| Crystal | Space group | Case | Theory | Remark | Result |
|---|---|---|---|---|---|
| PtS | - | (101) film, about 9 Å thick | HSE06@PBE | - | VBM depth below vacuum 6.2 eV |
| ilmenite-type LiNbO3 | R-3 | (0001) facet, 18.9 Å film | PBEsol | - | surface energy 0.3 J m-2 |
| SiGe2N4 | P21/m | (010) facet, 4.5 Å film | r2SCAN | - | surface energy 2.6 J m-2 |
| Sn2Ge5Si | P3m1 | - | PBEsol | - | unit-cell parameter a 4.142 Å; unit-cell parameter c 13.64 Å |
| β-MgPd3 | - | (111) facet, 6.8 Å film | LDA | - | work function φ 5.0 eV |
| Sn3Si5Ge4 | P31m | - | MS2 | doubtful: so small a gap may close between the k-points | theoretical E_gap 0.1 eV |
| alpha-quartz GeO2 | P3221 | (0001) facet, 5.7 Å film | PBEsol | - | electron affinity χ 6.2 eV |
| GaAlN2 (gallium aluminum nitride) | R3m | (11-20) facet, 7.9 Å film | WC | doubtful: it includes the strain energy of another functional's geometry | surface energy 2.2 J m-2 |
| MgZnO2 (magnesium zinc oxide) | R-3m | (11-20) facet, 7.6 Å film | PBE | - | VBM depth below vacuum 4.8 eV |
| MgGeO3 | C2/m | (001) surface, 5.9 Å film | PBE | - | VBM depth below vacuum 6.7 eV |
| HfZrO4 (hafnium zirconium oxide) | - | (010) thin film, about 10 Å thick (on the ordered crystal's own axes), with Se for the outermost O | PBE | - | avg. NN distance r_NN 2.216 Å; thickness between the outermost atoms 10.36 Å; d_NN between a substituted site and the rest of the film 2.841 Å |
| B6N3AsP2 | P31m | - | MACE-MPA-0 (machine-learned potential) | - | longitudinal sound speed in the polycrystalline material 9.444 km s⁻¹; polycrystalline shear wave velocity 5.040 km s⁻¹; θ_D from the mean sound velocity 796.2 K |